* InBAs2 (space group R3m): DFT (r2SCAN) lowest zone-center optical phonon frequency (negative if imaginary) 64.21 cm-1
* ZrWO5 (space group Amm2): DFT (r2SCAN) (remark: doubtful: it includes the strain energy of another functional's geometry) formation energy from the elements -2.80 eV atom⁻¹
* BaFeSTe (space group Pmm2): DFT (PBEsol) formation energy from the elements -0.89 eV atom⁻¹
* LaAgHf2O6 (space group P4/mmm), at 8 GPa: DFT (PBE) unit-cell edge length a 4.005 Å, c 8.231 Å, ρ 8.800 g/cm3, mean NN distance 2.177 Å